Simulation summary

According to RPBE at r2SCAN's lattice, the vacancy–nitrogen complex (V_Ga–N_As) in ZB GaAs (trigonal C_3v center, charge q = -1) (remark: the ground state's spin is unsure; the cell may be too small) has a mean N–Ga distance over 3 neighbors of the defect N atom in a 64-site cell with one k-point of 1.940 Å. At the HSE06 at r2SCAN's lattice level, the vacancy–nitrogen complex (V_Ga–N_P) in zinc-blende GaP (trigonal C_3v center, charge q = -1) (remark: the cell may be too small) shows a mean N–Ga distance over 3 neighbors of the defect N atom in a 64-site cell with one k-point of 1.904 Å.